According to r2SCAN+rVV10, polar orthorhombic (Pca21) Hf0.25Zr0.75O2 with uncompensated vacancies on 6.25% of the O sites (stress-free, one quasi-random Zr24Hf8O60 cell) has an average Born effective charge of Hf of 5.49 e, an average Born effective charge of Zr of 5.05 e and an average Born effective charge of O of -2.75 e.